Q: What does r2SCAN+rVV10 give for the reaction O-HfI3* + H2O + H2O → O-HfI2(OH)* + HI + H2O (co-reactant's ligand exchange; following O-H* + HfI4 → O-HfI3* + HI; the grafted Hf is bonded to one O and one OH of the surface) on α-cristobalite SiO2(101) with 4.9 single Si-OH groups per nm² (1.63 nm² slab cell) (remark: this method missed its lab check on barriers; the saddle covers only part of the step; the saddle may be that of another motion)?
A: The activation barrier from the adsorbed state is 1.02 eV, the ΔE_TS with reactants at infinite separation as reference is -0.83 eV and the energetic span δE, max(E_j − E_i) with state j after state i, desorption included is 1.90 eV.

Task: estimate the r2SCAN+rVV10 result for the reaction SiHCl(g) → SiHCl* (addition to dangling bonds; the Si atom bridges the two sites) at neighbouring atoms of two dimers in one row (bare Si and bare Si) on bare Si(001)-2×1 surface (2.36 nm² slab cell) (remark: this method missed its lab check on barriers; a state with two lone dangling bonds may have a lower, spin-polarized form; no saddle was found).
Answer: energy barrier measured from the start of the path 0.00 eV

Q: What does ωB97M-V//r2SCAN+rVV10 give for the reaction Ru(dmbd)(CO)2* + H2 → Ru(dmbd)(CO)(H2)* + CO on OH-terminated amorphous HfO2 (6.7 groups/nm²) bearing Ru(dmbd)(CO)2* formed from Ru(dmbd)(CO)3 by CO elimination (lateral cell area: 1.19 nm²) (remark: not checked against measurements; a higher saddle may lie on the way; one patch of a glass that a learned potential made; the ligand could probably leave far faster unaided; the precursor's own reaction is doubtful; the saddle covers only part of the step)?
A: The E_a from the adsorbed state is 1.30 eV and the ΔE‡ relative to the separated reactants is 1.21 eV.

Task: estimate the HSE06-D3(BJ)//r2SCAN+rVV10 result for the reaction O-H* + RuCp2 → O-Ru(C5H5)* + CpH (RuCp2 = bis(cyclopentadienyl)ruthenium) on amorphous Al2O3 with 7.2 OH/nm² (lateral cell area: 1.11 nm²) (remark: r2SCAN+rVV10 missed its lab check on barriers; one patch of a glass that a learned potential made; the slab has a lower form).
Answer: E_a from the adsorbed state 2.34 eV and ΔE‡ relative to the separated reactants 1.35 eV